With r2SCAN, we obtain for P at the (11-23)[1-100] symmetric tilt grain boundary in hcp Ru (one solute atom per 0.83 nm²) (remark: this method missed its lab check) a segregation energy from a substitutional site in bulk Ru (negative if bound) (most stable site) of -1.71 eV.